Computed values

At the a collision-limit estimate on ωB97M-V//PBE0-D3(BJ) level, the gas-phase reaction V(NHMe)4 → V(NHMe)3 + NHMe (remark: not checked against measurements; unsure, as CCSD(T) disagrees) shows a log10 of an upper bound on the high-pressure rate constant in s⁻¹ at 200 °C of -12.3, a log10 of an upper bound on the high-pressure rate constant in s⁻¹ at 300 °C of -6.6 and a log10 of an upper bound on the high-pressure rate constant in s⁻¹ at 400 °C of -2.7.
According to DD-PBE0 on HSE06 geometries, a N vacancy defect (Vac_N) in β-trisilicon tetranitride (space group P63/m) (charge 0, spin 1/2, on the N site with 3 Si at a mean 1.73 Å, about Cs symmetry, nucleus: N with 3 Si at 1.73 Å, 4.37 Å from the atom with the most spin, mean of 2 alike) has a ¹⁴N Fermi contact hyperfine constant of 2.13 MHz, a ¹⁴N dipolar HFCC A_dip (A∥ = A_iso + 2A_dip) of 0.26 MHz, a ¹⁴N nuclear quadrupole coupling constant of -2.35 MHz and a Voronoi spin population of the atom of 0.005 electrons.
At the DFT-HSE06 level, W substituting for In, with H added, near the a-Al2O3/a-In3GaZn2O8 interface (0.3 angstroms inside the In3GaZn2O8 (amorphous) from interface 1) (remark: one site in one model; not checked against measurements) shows a passivation reaction energy referenced to H2 molecules, with the Fermi level at mid-gap of amorphous In3GaZn2O8 (negative = exothermic) of -0.79 eV.
At the HSE06 ΔSCF on r2SCAN geometries level, an O atom (neighbours Zn at 2.02 Å (which has 4 O), In at 2.13 Å (5 O), In at 2.14 Å (6 O), In at 2.27 Å (6 O)) in amorphous InGaZnO4 (defect-free, quenched sample 2) (remark: not checked against measurements; a learned potential made the glass) shows an O 1s core-level binding energy shift relative to the O average in the defect-free film of 0.24 eV.
At the r2SCAN+rVV10 level, the reaction O-H* + Hf(MeCp)2Me(OMe) → O-Hf(MeCp)2Me* + MeOH (Hf(MeCp)2Me(OMe) = methoxo(methyl)bis(methylcyclopentadienyl)hafnium) at a full inhibitor layer of butylphosphonic acid (bound by BuPO3H2 + OH* → PC4H10O3* + H2O; 3.4 per nm²) on amorphous SiO2 surface with an OH density of 4.1 nm⁻² (1.45 nm² supercell) (remark: a spectator ligand has slipped on or left its metal; an unconfirmed saddle; one patch of a glass that a learned potential made; the slab has a lower form) shows a q_Bader of the reacting H atom at the transition state of 0.67 e and a q_Bader of the reacting Hf atom at the transition state of 2.34 e.
According to DFT-HSE06, KAu4Sn2 (space group I-4c2) (r2SCAN-relaxed structure) has a ⟨vF⟩ of 9.42 ×10⁵ m/s.
According to r2SCAN+rVV10, (Al, V) co-doped monoclinic ZrO2 (P21/c) with 9.38% Al and 9.38% V on the cation sites (zero stress, one Zr26Al3V3O64 special quasirandom structure (SQS)) has a monoclinic angle of 97.8 ° and a volume per cation of 34.29 Å3.
At the HSE06+D3(BJ)//r2SCAN+rVV10 level, a single Ir adatom on bare Ge(100), with buckled dimers (p(2×2)) (including any reaction with the surface) (remark: the same calculation in r2SCAN+rVV10 missed its lab check; it reacts with the surface, and a lower structure may well be missing) shows an energy required to remove the adatom from the surface to vacuum as a free atom of 5.19 eV.
At the DFT (LDA) level, anatase TiO2 with 1 Al for Ti and 1 Ta for Ti in 16 formula units (lowest arrangement found, stress-free, space group Pmm2, the ideal anatase cell's axes a ≤ b, single domain at 0 K and fixed strain) (remark: the same calculation in r2SCAN+rVV10 missed its lab check) shows an average static permittivity ⟨εs⟩ of 38.7, a static k-value in the a direction of 44.9, a total (electronic + ionic) dielectric constant along b of 46.4 and an εc(0) of 24.7.
At the r2SCAN-D4//ωB97X-D3(BJ) level, the gas-phase dissociative ionization e⁻ + SiF3(StBu) → SiF3⁺ + StBu + 2 e⁻ (remark: not checked against measurements) shows a thermodynamic threshold energy at 0 K of 13.14 eV.
At the DFT-HSE06 level, oxygen vacancy near the a-HfO2/a-InGa3Zn2O8 interface (2.0 Å into the amorphous HfO2 from interface 1, total charge +2, reaction: H in the O vacancy + H on a nearby anion → the vacancy + H2) (remark: one path at one site in one model; not checked against measurements) shows an Ea,fwd of 0.84 eV, a barrier height for the reverse reaction of 0.61 eV and a reaction energy, ΔE of 0.23 eV.
At the r2SCAN+rVV10 on rescaled rev-vdW-DF2 geometries level, one As-for-Si substitution 4.4 Å deep in tetragonal WSi2(112) with Si termination (remark: the same calculation in rev-vdW-DF2 missed its lab check on pure metals) shows an As-on-Si defect formation energy E_f (chemical potentials: gas-phase AsH3 − 3/2 H2 for As, elemental solid for Si) of 0.14 eV.
At the DFT-PBEsol level, the junction with 7 monolayers of bcc W(110) between two fcc Rh(111) electrodes (stack listed bottom to top, 6:5:6 surface unit cells, maximum strain 2.6%, twist between close-packed rows of successive crystals 19° then 19°, leads twinned) (remark: the same calculation in r2SCAN missed its lab check; an idealized interface) shows an interfacial adhesion energy between the W and the upper Rh of 5.50 J/m2.
At the optB88-vdW//rev-vdW-DF2 level, RuO(N,N'-dimethylacetamidinato) on the (0001) surface of ruthenium (Me-amd: N,N'-dimethylacetamidinate) (remark: the same calculation in rev-vdW-DF2 missed its lab check) shows a formation energy E_f with respect to solid ruthenium and gaseous CH4, NH3, H2O and H2 of 3.47 eV.
According to ωB97M(2)//PBE0-D3(BJ), the gas-phase reaction GaMe2(StBu) → GaMe2(SH) + Me2C=CH2 (remark: not checked against measurements) has a reaction enthalpy at 298 K of 69.5 kJ/mol.
At the RPBE on r2SCAN geometries level, a recoil event initiated on the nitrogen sublattice of aluminium nitride (space group P63mc) (hexagonal wurtzite lattice, struck atom bound to 4 aluminum atoms, cell of 192 atoms at 0 K, a single 39.1 eV recoil in the [-0.37 1 -0.63 0.32] direction, 20° from heading straight for a bonded atom, initial line of flight missing the aluminum atom 1.8 Å ahead by 0.7 Å) (remark: not checked against measurements) shows a trajectory's peak potential energy above that of the defect-free crystal of 28.87 eV.
According to transition-state theory on r2SCAN+rVV10, TiCl4 adsorbed on a full inhibitor layer of acetic acid (bound by AcOH → C2H3O2* + ½ H2; 5.6 per nm²), less one molecule per cell, on pristine TiN(100) (A = 1.78 nm², P = 10 Pa) (remark: not checked against measurements; with estimated vibrations) has a log10(equilibrium coverage) of the molecularly adsorbed species at 250 °C, as a fraction of sites and with reactions neglected of 0.0.
At the r2SCAN ΔSCF on r2SCAN+rVV10 geometries level, a C atom (in C2H6AlO; bonded to 2 H, C and Al) of the adsorbed product of the step O-AlEt2* + H2O → O-AlEt(OH)* + C2H6 (earlier: AlEt3 monomer binds at O-H and loses Et as C2H6) on hydroxylated α-Al2O3(0001), with 15.3 bridging OH per nm² (coverage 0.73 per nm²) (remark: its lab check passed, but had no case like this; the product may have lower forms) shows a C 1s core-electron binding energy (CEBE) from the adsorbate-free substrate's vacuum level on a scale anchored to one measured line of 287.86 eV.
At the PBE0-D3(BJ)//ωB97X-D3(BJ) level, the splitting of a free TiI2 molecule into neutral TiI and I fragments (remark: not checked against measurements) shows a bond dissociation energy (BDE) at 0 K of 3.58 eV.
At the HISS level, Ta on Si's site in zinc-blende SiGe (space group F-43m) (an ordered alloy, net spin 0 μB at charge +1 and 1 μB at charge 0, in a metastable form at charge +1) (remark: such values missed their lab check) shows an E(q = +1, Req of q = 0) − E(q = +1, Req of q = +1) of 0.04 eV, a HR factor, q = +1, starting at the q = 0 geometry of 1.7, an effective phonon energy at charge +1, +1/0 configuration coordinate of 22 meV, an E(q = 0, Req of q = +1) − E(q = 0, Req of q = 0) of 0.04 eV, a HR factor, q = 0, starting at the q = +1 geometry of 1.7 and an effective phonon energy at charge 0, +1/0 configuration coordinate of 22 meV.
According to ωB97M-V/SMD//B3LYP-D4, the first intermediate in the aqueous cleavage of the Si-O bond of Si(CH3)(OH)2-OH (a cluster model of a low-k organosilicate) by HF with H3O⁺ (3 further explicit waters, etchant at 1 mol/L, its parts already together, associative path; at this point: adduct) has a Wiberg bond index of the Si–O bond to the leaving group of 0.73, an IAO partial charge of the central Si of 1.84 e, an IAO charge on the leaving O of -0.92 e and a Wiberg bond order (WBO) of the new silicon–fluorine bond of 0.51.
At the B2GP-PLYP-D3(BJ)//ωB97X-D3(BJ) level, the splitting of a free HfClBr3 molecule into neutral HfClBr2 and Br fragments (remark: not checked against measurements) shows a bond dissociation energy (BDE) at 0 K of 4.62 eV.
At the RPBE//rev-vdW-DF2 level, the decomposition Si3H8* → SiH3SiH2SiH2* + H* over Ni-terminated δ-Ni2Si(100), indexed with b < a < c (remark: not checked against measurements; an adsorbate has partly split) shows a reaction energy E_rxn, non-interacting separate adsorbates of -0.65 eV.
At the RPBE ΔSCF on r2SCAN+rVV10 geometries level, a C atom (in C5H5Ru; bonded to H, 2 C and Ru; one of 5 alike) of the adsorbed product of the step RuCp2 → Ru(C5H5)* + C5H5* on bare W(110) surface (surface coverage 0.88 nm⁻²) (remark: not checked against measurements; the product may have lower forms) shows a ΔBE(C 1s) vs. C bonded to H, 2 C and Ru in RuCp2(g) after adding Φ of the adsorbate-free surface of -1.01 eV.
According to PBE0-D3(BJ) on r2SCAN+rVV10 geometries, the reaction Si-CH3 + CH3OH → Si-OCH3 + CH4 of one molecule with one Si-CH3 bond in non-crystalline SiCN hydrogenated to 39 at.% H (cell formula Si36N22C28H54) (one bond chosen as representative, 1.87 Å long, coordination 1 N + 3 C at the attacked Si and 3 H + 1 Si at the leaving C, angles to the bond at that C 111°, 111°, 112°) (remark: the glass is a bond-switching model) has a calculated supercell bandgap at the Γ point prior to insertion of the molecule of 5.39 eV, a calculated Γ–Γ gap of the periodic cell at the reactant-complex geometry of 5.38 eV, a calculated Γ-point band gap of the cell at the transition state of 5.39 eV and a calculated product-state energy gap of the cell at the Gamma point of 5.40 eV.
At the one-shot HSE06 on r2SCAN+rVV10 orbitals and geometries level, an unsupported 6-cation-layer ZrO2 (110) slab cleaved from the tetragonal P42/nmc phase (indices based on a 3.6 × 3.6 × 5.2 Å unit cell, 1×2 supercell, no adsorbates, symmetry imposed) (remark: not checked against measurements; keeps its phase only while its symmetry is held; the k-mesh can miss a band edge) shows a depth of the bulk conduction band minimum below the mean vacuum level of the two faces of 3.33 eV.
At the rev-vdW-DF2 level, an ordered monolayer of the phosphonic acid C12H27O3P (R-PO(OH)2 → RPO3H* + ½ H2, R = dodecyl) on clean gold (111) surface (Γ = 4.58 molecules nm⁻², 1/cell) (remark: this kind of calculation missed its lab check; without the herringbone reconstruction) shows a film thickness from the topmost atom of the uncoated substrate to the topmost atom of the monolayer, ignoring hydrogen of 15.3 Å.
According to PBE0-D3(BJ)//ωB97X-D3(BJ), the electron-attachment-induced cleavage of vapor-phase ScFCl2 into neutral ScFCl and the atomic chlorine anion (remark: not checked against measurements) has a thermodynamic threshold energy at 0 K of 1.64 eV.
According to DFT-r2SCAN, a Zn atom (neighbours O at 1.95, 2.00, 2.01 and 2.02 Å; nearest metal Ga at 2.84 Å; 4.79 Å from the defect) at an O vacancy (charge +1; the missing O was bonded to 1 Ga and 2 Zn; nearest metals Ga at 1.7 Å, Zn at 1.9 Å, Zn at 2.3 Å, Zn at 3.3 Å and Zn at 3.6 Å) in Ga-Zn-O in the amorphous phase (Ga:Zn at. ratio 1:5) (remark: a learned potential made the glass; the structure isn't a minimum in HSE06; this form is never the stable one in HSE06) has a site-projected s spin magnetisation (PAW sphere) of 0.002 electrons, an α minus β p-electron population in the atom's PAW sphere of 0.002 electrons and a l = 2 spin population in the atom's PAW augmentation sphere of 0.002 electrons.
At the transition-state theory on HSE06-D3(BJ)//r2SCAN+rVV10 with a CCSD(T) cluster correction level, the reaction SiH3CH3(g) → SiH3* + CH3* (dissociative adsorption) at the two atoms of one dimer (bare Si and bare Si) on otherwise H-covered Si(001)-2×1 (2.36 nm² cell) (remark: r2SCAN+rVV10 missed its lab check on barriers) shows a log k (base 10, s⁻¹) referenced to the adsorbed state, T = 800 °C of 5.9 and a log k (base 10, s⁻¹) referenced to the adsorbed state, T = 1000 °C of 6.9.
At the rev-vdW-DF2 level, the reaction CH3CNCH3* → CH3NCCH2* + H* on Sc/Si-terminated ScSi(010) (axes c < a < b) (remark: not checked against measurements; the program warned about an electronic state) shows a reaction energy E_rxn, non-interacting separate adsorbates of -0.31 eV.
At the rev-vdW-DF2 level, subsurface interstitial N under the Si-terminated tetragonal MoSi2(112) surface (the most weakly bound atom of an adsorbed layer of 4.8 N atoms/nm² (4 per cell), with the others left on the surface, most stable site up to 2.15 Å deep) shows a largest atomic displacement in the host lattice caused by all the cell's nitrogen atoms together of 0.56 Å and an energy cost of the host-lattice distortion caused by all N atoms in the cell together of 2.76 eV.